Calculated properties

V_O + F near the interface of a-HfO2 on a-InGa3Zn2O8 (0.7 Å into the a-InGa3Zn2O8 from interface 2) was studied in r2SCAN meta-GGA (remark: one site in one model; a lower structure may be missing; not checked against measurements), where its F binding energy with E_F at the valence band edge of a-InGa3Zn2O8 (free-atom reference, positive = bound) equals 3.50 eV, its binding energy E_b referenced to an isolated F atom, positive for a bound state, for the Fermi level at the middle of the amorphous InGa3Zn2O8 band gap equals 4.36 eV and its E_b(F) at E_F = E_C of a-InGa3Zn2O8 (vs. free F atom, E_b > 0 means bound) equals 5.21 eV.

an O vacancy with added F near the interface of amorphous Al2O3 on amorphous InGaZnO4 (5.1 Å into the amorphous Al2O3 from interface 2) was studied in HSE06 hybrid DFT (remark: one site in one model; includes a wider rearrangement of the stack; a lower structure may be missing; not checked against measurements), where its F binding energy with E_F at the valence band edge of a-InGaZnO4 (free-atom reference, positive = bound) equals 1.79 eV, its binding energy E_b referenced to an isolated F atom, positive for a bound state, for the Fermi level at the middle of the amorphous InGaZnO4 band gap equals 3.10 eV and its E_b(F) at E_F = E_C of a-InGaZnO4 (vs. free F atom, E_b > 0 means bound) equals 4.41 eV.

an O vacancy with added F near the interface of amorphous SiO2 on amorphous InGaZnO4 (model 2) (1.7 Å into the amorphous SiO2 from interface 1) was studied in HISS (remark: one site in one model; a nearby site is lower; a lower state of another sort isn't counted; includes a wider rearrangement of the stack; not checked against measurements), where its binding energy with respect to atomic F (positive = exothermic binding), q = +1 → +1 equals 6.68 eV.

Within r2SCAN meta-GGA, an O vacancy with added F near the interface of Al2O3 on As-terminated In0.5Ga0.5As(001) (1.0 Å into the amorphous Al2O3 from interface 1, the upper As-terminated (001) face of In0.5Ga0.5As against Al2O3) (remark: one site in one model; includes a wider rearrangement of the stack; not checked against measurements) is found to have an E_b vs. free F atom (E_F = E_V of In0.5Ga0.5As, positive when bound) of 5.13 eV, a F binding energy E_b (free-atom reference, positive if bound, E_F at In0.5Ga0.5As midgap) of 5.03 eV and an energy released on binding a free F atom with the Fermi level at the bottom of the In0.5Ga0.5As conduction band of 4.94 eV.

Within r2SCAN meta-GGA, an O vacancy with added F near the interface of amorphous Al2O3 on amorphous InGaZn4O7 (1.9 Å into the amorphous Al2O3 from interface 1) (remark: one site in one model; a lower structure may be missing; not checked against measurements) is found to have a F binding energy with E_F at the valence band edge of a-InGaZn4O7 (free-atom reference, positive = bound) of 3.78 eV, a binding energy E_b referenced to an isolated F atom, positive for a bound state, for the Fermi level at the middle of the amorphous InGaZn4O7 band gap of 4.44 eV and an E_b(F) at E_F = E_C of a-InGaZn4O7 (vs. free F atom, E_b > 0 means bound) of 5.10 eV.

Within r2SCAN meta-GGA, V_O + F near the interface of a-HfO2 on a-SiO2 (1.2 Å into the a-HfO2 from interface 1) (remark: one site in one model; a nearby site is lower; a lower state of another sort isn't counted; a lower structure may be missing; includes a wider rearrangement of the stack; not checked against measurements) is found to have a F binding energy with E_F at the valence band edge of a-HfO2 (free-atom reference, positive = bound) of 3.98 eV and a binding energy E_b referenced to an isolated F atom, positive for a bound state, for the Fermi level at the middle of the amorphous HfO2 band gap of 6.20 eV.

Within HISS, a Si dangling bond (backed by three C) with added F near the interface of Al2O3 on 4H-SiC(0001) (0.9 Å into the 4H-SiC from interface 1, the Si face, (0001), of 4H-SiC against Al2O3) (remark: one site in one model; the site was built around H, so may be tight; a lower structure may be missing; not checked against measurements) is found to have a binding energy with respect to atomic F (positive = exothermic binding), q = 0 → 0 of 6.32 eV, an energy gained on binding a free F atom with the Fermi level at the top of the 4H-SiC valence band of 4.35 eV, a F removal energy referenced to the free atom at E_F = (E_c + E_v)/2 of 4H-SiC (positive if bound) of 6.19 eV and a fluorine binding energy referenced to the isolated atom in the n-type limit (Fermi energy at the CBM of 4H-SiC, positive if favorable) of 5.65 eV.

Within r2SCAN meta-GGA, a Si dangling bond (backed by two Si and one Ge) with added F near the interface of HfO2/SiO2 on Si0.75Ge0.25(001) strained to Si (0.5 Å into Si0.75Ge0.25 from interface 1 (top (001) face of Si0.75Ge0.25, in contact with SiO2)) (remark: one site in one model; the site was built around H, so may be tight; a lower structure may be missing; not checked against measurements) is found to have a binding energy with respect to atomic F (positive = exothermic binding), q = 0 → 0 of 5.80 eV, an E_b vs. free F atom (E_F = E_V of Si0.75Ge0.25, positive when bound) of 5.80 eV, a F binding energy E_b (free-atom reference, positive if bound, E_F at Si0.75Ge0.25 midgap) of 5.80 eV and an energy released on binding a free F atom with the Fermi level at the bottom of the Si0.75Ge0.25 conduction band of 5.57 eV.

Within HISS, V_O + F near the interface of a-HfO2 on a-In2O3 (5.4 Å into the a-HfO2 from interface 1) (remark: one site in one model; a nearby site is lower; a lower state of another sort isn't counted; a lower structure may be missing; not checked against measurements) is found to have a F binding energy with E_F at the valence band edge of a-In2O3 (free-atom reference, positive = bound) of 3.29 eV, a binding energy E_b referenced to an isolated F atom, positive for a bound state, for the Fermi level at the middle of the amorphous In2O3 band gap of 4.77 eV and an E_b(F) at E_F = E_C of a-In2O3 (vs. free F atom, E_b > 0 means bound) of 6.25 eV.

V_O + F near the interface of a-HfO2 on a-In3GaZn2O8 (0.5 Å into the a-In3GaZn2O8 from interface 2) was studied in r2SCAN meta-GGA (remark: one site in one model; the defect moves or rebonds away from this site; a lower structure may be missing; not checked against measurements), where its F binding energy with E_F at the valence band edge of a-In3GaZn2O8 (free-atom reference, positive = bound) equals 3.16 eV, its binding energy E_b referenced to an isolated F atom, positive for a bound state, for the Fermi level at the middle of the amorphous In3GaZn2O8 band gap equals 3.75 eV and its E_b(F) at E_F = E_C of a-In3GaZn2O8 (vs. free F atom, E_b > 0 means bound) equals 4.34 eV.

a near-interfacial C DB (three back bonds to Si) with added F in a stack of SiO2 on {0001}-oriented 4H-SiC (at a depth of 0.9 Å in 4H-SiC, measured from interface 2 between its C face (000-1) and SiO2) was studied in HISS (remark: one site in one model; the site was built around H, so may be tight; a lower structure may be missing; not checked against measurements), where its binding energy with respect to atomic F (positive = exothermic binding), q = 0 → 0 equals 3.56 eV, its energy gained on binding a free F atom with the Fermi level at the top of the 4H-SiC valence band equals 3.56 eV, its F removal energy referenced to the free atom at E_F = (E_c + E_v)/2 of 4H-SiC (positive if bound) equals 3.56 eV and its fluorine binding energy referenced to the isolated atom in the n-type limit (Fermi energy at the CBM of 4H-SiC, positive if favorable) equals 2.19 eV.

a Ge dangling bond (backed by two Ge and one O) with added F near the interface of SiO2 on Ge(001) (0.6 Å into the Ge from interface 1) was studied in HSE06 hybrid DFT (remark: one site in one model; the site was built around H, so may be tight; a lower structure may be missing; not checked against measurements), where its binding energy with respect to atomic F (positive = exothermic binding), q = 0 → 0 equals 4.87 eV, its dissociation energy to release a free F atom with the Fermi level at the VBM of Ge (positive if bound) equals 4.74 eV, its binding energy referenced to a single F atom in vacuum (Fermi level midway between the Ge VBM and CBM, positive for exothermic binding) equals 4.57 eV and its BE relative to gas-phase atomic F (E_C − E_F = 0 in Ge, positive = favorable binding) equals 4.24 eV.